TaAuCu (P$\bar{6}$m2, hexagonal)
functional: r²SCAN+rVV10
near-Fermi-level density of states (DOS, window half-width ≈ 0.2 eV): 0.299 states/eV per atom
mean Fermi speed: 6.391 10⁵ m/s
polarization-averaged intraband plasma energy: 4.959 eV
free-carrier plasma energy in the ab plane: 3.085 eV
Drude plasma frequency for light polarized along c: 7.398 eV
orientationally averaged ρλ figure of merit: 14.75 10⁻¹⁶ Ω m²

Ba2AgAuO4 (C2/m)
functional: DFT-PBEsol
remark: without LO-TO splitting
highest Γ-point phonon frequency: 558 cm^-1

Sr$_{2}$Co$_{6}$Al$_{3}$Ga (P$\bar{6}$m2, hexagonal)
functional: DFT-PBEsol
mixing energy relative to SrCo$_{3}$Ga$_{2}$ and SrCo$_{3}$Al$_{2}$ in the P6/mmm structure: 0.437 meV/atom
Hill-averaged Poisson ratio: 0.272
longitudinal sound velocity v$_{l}$ (polycrystalline): 5.590 km s⁻¹
transverse sound velocity v$_{t}$ of the polycrystalline aggregate: 3.128 km s⁻¹
Θ$_{D}$ (elastic): 418.3 K

Pb$_{2}$Nb$_{2}$O$_{7}$ (Cmc2$_{1}$, orthorhombic)
functional: DFT-HSE06
calculated E$_{gap}$: 3.82 eV

Cu$_{2}$P (Fm$\bar{3}$m, cubic)
functional: HSEsol
near-Fermi-level density of states (DOS, window half-width ≈ 0.2 eV): 0.308 states/eV per atom
mean Fermi speed: 9.838 10⁵ m/s

Ge$_{3}$Si$_{6}$C (Cm, monoclinic)
functional: HISS
calculated E$_{gap}$: 0.87 eV

monoclinic K2PbHfTe4 (P2/m)
functional: AM05
formation energy per atom: -0.85 eV/atom

Ta$_{2}$ZrMoP$_{4}$ (P3m1, trigonal)
functional: DFT-PBEsol
lowest ω$_{opt}$(Γ) (< 0 if imaginary): 106.6 cm^-1